Cd₅SSe₃Te (112̄0) [R3m], film thickness 8.6 Å by HSE12s => electron affinity (EA) 3.99 eV
Co₃Cu₄ [I4mm] by r2SCAN+rVV10 => electronic density of states near the Fermi level (within about 0.2 eV) 0.585 states/eV per atom, spin polarisation of the electronic states near the Fermi level -55.21 %, max. atomic spin moment m_s 1.961 μB
PtPd₄InGe [P4/mmm], Al_Pt defect, 1 out of 4 by r2SCAN => unit-cell parameter a 4.046 Å, unit-cell edge length c 6.914 Å, average of the 12 shortest interatomic distances from the doping site 2.818 Å, lattice volume change on a per-atom basis 0.025 %
CoMnS₃ (100) [P2₁/m], film thickness 11.3 Å by WC => electronic density of states near the Fermi level (within about 0.2 eV) 0.559 states/eV per atom, spin polarisation of the electronic states near the Fermi level 6.17 %, max. atomic spin moment m_s 2.878 μB